Calculated properties

Crystal; Space group; System; Method; Remark; Result
ZrPt4S7Se3; P3m1; +0.8% biaxial strain in the (0001) plane; r2SCAN+rVV10; -; "elastic strain energy 1.598 meV per atom; ⟨σ_∥⟩ (tension positive) 1.589 GPa"
Ti4IrCo; P4/mmm; -; MGGAC; doubtful; net magnetization 0.09 Bohr magnetons per atom
BeMg₄Se₅; I4̄; -; PET-OMAD-S (machine-learned potential); -; "C44 24.76 GPa; Poisson's ratio from the Hill-averaged bulk and shear moduli 0.338; longitudinal wave velocity of the polycrystalline aggregate 4.643 km s⁻¹; aggregate shear-wave velocity V_S 2.298 km s⁻¹; elastic Debye temperature θ_D 266.3 K"
C₂₂H₁₂Te₄; P1̄; -; rVV10; -; average volume per atom 12.8 Å3/atom
CuInSn; F4̄3m; -; MVS; -; "average DOS within approximately ±0.2 eV of the Fermi level 0.324 states/eV per atom; average Fermi velocity 11.62 10⁵ m/s"
pseudowollastonite-type strontium metasilicate; -; -1% isotropic strain within the (010) plane; DFT-r2SCAN; -; "distance from silicon to the furthest atom in its first coordination sphere 1.672 Å; out-of-plane strain normal to (010) 0.983 %"
tantalum carbide; P6̄2m; at the lattice parameters of TaN; AM05; -; average DOS within approximately ±0.2 eV of the Fermi level 0.653 states/eV per atom
carbon ditelluride; Ibam; initial space group: Ibam; DFT-HSE06; -; calculated band gap 0.64 eV
ZrAlNi6; P4/mmm; -; PBEsol+DMFT; -; "maximum long-time d-shell magnetic moment in the paramagnetic phase 0.091 Bohr magnetons; max. instantaneous d moment 1.001 Bohr magnetons; ratio of the quasiparticle effective mass to the band mass 1.481"
hexachlorobenzene (C₆Cl₆); -; -; r2SCAN+D4+SOC; doubtful; hole effective mass m_h* harmonically averaged over directions 3.477 m₀
CrFeIr₂; Pmmm; +3% isotropic strain within the (001) plane; DFT (LDA); -; average volume per atom 12.9 Å3/atom
Cu₂ZnGeSTe₃; Cm; -; DFT-r2SCAN; -; average DOS within approximately ±0.4 eV of the Fermi level 0.111 states/eV per atom
Na₂TiWN₄; I4̄; -; WC; doubtful; hole effective mass m_h* harmonically averaged over directions 1.467 m₀
CuZr; R3̄m; -; DFT (LDA); -; "average DOS within approximately ±0.2 eV of the Fermi level 1.029 states/eV per atom; average Fermi velocity 4.026 10⁵ m/s"
TiV₃C₂N₂; P6̄m2; -; PET-OMat-S (machine-learned potential); -; "modulus of rigidity (Hill average) 169.3 GPa; Hill Young's modulus E_H 426.0 GPa; C11 484.7 GPa; C12 129.9 GPa; C13 203.4 GPa; C33 654.0 GPa"
Tl₂BaPb₂Te₄; C2/m; -; PET-OMat-S (machine-learned potential); without LO-TO splitting; top zone-centre optical mode 122 cm⁻¹